An O atom (bonded to H and C, and to Hf of the surface) of intact adsorbed iPrOH on amorphous HfO2 bearing 6.7 OH groups per square nanometer (adsorbed at an areal density of 0.84/nm²) was studied in PBEsol ΔSCF on r²SCAN+rVV10 geometries (remark: its lab check passed, but had no case like this; one small patch, and a learned potential made the glass), where its O 1s core ionization energy (relative to the vacuum level of the surface with no adsorbate, calibrated using one experimental peak) equals 537.78 eV and its O 1s relative binding energy (substrate line set to zero) equals 3.27 eV. A surface O atom (bonded to Si, and to Hf of the adsorbate; 0.3 Å below the adsorbate-free surface's top heavy atom) beside the adsorbed product of the step O-Hf(NEt2)3* + H2O → O-Hf(NEt2)2(OH)* + HNEt2 (earlier: Hf(NEt2)4 binds at O-H and loses NEt2 as HNEt2) on hydroxylated α-cristobalite SiO2(101) (single silanols, 4.9 OH/nm²) (adsorbed at an areal density of 0.61/nm²) was studied in HSE06 ΔSCF on r²SCAN+rVV10 geometries (remark: its lab check passed, but had no case like this; the product may have lower forms), where its O 1s core ionization energy (relative to the vacuum level of the surface with no adsorbate, calibrated using one experimental peak) equals 536.37 eV and its O 1s relative binding energy (substrate line set to zero) equals -1.58 eV. Within HSE06 ΔSCF on r²SCAN+rVV10 geometries, a surface O atom (bonded to Si, and to Si of the adsorbate; level with the adsorbate-free surface's top heavy atom) beside the adsorbed product of the step O-H* + SiMe3(NMe2) → O-SiMe3* + HNMe2 on Si(100)-(2×1) with one OH and one H coadsorbed on each dimer in a non-alternating arrangement along the row (adsorbed at an areal density of 0.85/nm²) (remark: its lab check passed, but had no case like this; the product may have lower forms) is found to have an O 1s core ionization energy (relative to the vacuum level of the surface with no adsorbate, calibrated using one experimental peak) of 535.69 eV. Within PBEsol ΔSCF on r²SCAN+rVV10 geometries, a surface O atom (bonded to H and Al, and to Al of the adsorbate; donating an H bond to O; 0.2 Å above the adsorbate-free surface's top heavy atom) beside the adsorbed product of the step O-AlEt2* + H2O → O-AlEt(OH)* + C2H6 (earlier: AlEt3 monomer binds at O-H and loses Et as C2H6) on hydroxylated α-Al2O3(0001) slab carrying 15.3 bridging OH groups per square nanometer of surface (adsorbed at an areal density of 0.73/nm²) (remark: its lab check passed, but had no case like this; the product may have lower forms) is found to have an O 1s core ionization energy (relative to the vacuum level of the surface with no adsorbate, calibrated using one experimental peak) of 536.17 eV and an O 1s relative binding energy (substrate line set to zero) of 1.83 eV. An O atom (in HMoO3; bonded to Mo; accepting an H bond from O) of the adsorbed product of the step O-MoO2Cl* + H2O → O-MoO2(OH)* + HCl (earlier: MoO2Cl2 binds at O-H and loses Cl as HCl) on amorphous InGaZnO4 bearing 6.9 OH groups per square nanometer (adsorbed at an areal density of 0.86/nm²) was studied in r²SCAN ΔSCF on r²SCAN+rVV10 geometries (remark: its lab check passed, but had no case like this; one small patch, and a learned potential made the glass; the surface is metastable, as it has a lower form; the product may have lower forms), where its O 1s core ionization energy (relative to the vacuum level of the surface with no adsorbate, calibrated using one experimental peak) equals 536.03 eV, its O 1s relative binding energy (substrate line set to zero) equals 1.48 eV, its O 1s CLS in the initial-state approximation, relative to the substrate peak equals 1.24 eV and its final-state term of ΔE_B(O 1s) relative to the substrate peak equals 0.24 eV.